DFT results

| Crystal | Case | Functional | Remark | Result |
|---|---|---|---|---|
| dimerized Si0.5Ge0.5(100)-(2×1) with all dimer atoms singly capped by hydrogen | etch step (*Ge)GeH3 + *Ge-H → *Ge + *Ge + GeH4(g) (GeH4 leaving, with a neighbour's H; once the site has reacted with 2 H2), 1.22 nm² cell | rev-vdW-DF2//r²SCAN+rVV10 | r2SCAN+rVV10 missed its lab check on desorption; may include the relief of strain in an etched pit; one random arrangement of the alloy | reaction energy ΔE with the products at infinite separation 1.07 eV; energy required to desorb the volatile reaction product 0.26 eV |
| amorphous indium gallium zinc oxide with an atomic ratio of In:Ga:Zn = 3:1:2 | O atom (of a hydroxyl; neighbours Zn at 2.01 Å (which has 4 O), Ga at 2.04 Å (5 O), Zn at 2.23 Å (5 O); H at 0.987 Å; 0.99 Å from the defect) at interstitial H (charge +1; as a hydroxyl; nearest metals In at 2.5 Å, Zn at 2.5 Å, Zn at 2.5 Å, Ga at 2.7 Å and Ga at 3.0 Å) | LAK with a full core hole on r²SCAN geometries | such values missed their lab check; a learned potential made the glass | ΔE_onset (O K-edge XAS, relative to the same atom without the defect) 1.70 eV; defect-induced shift of the same atom's O K-edge absorption centroid 0.90 eV |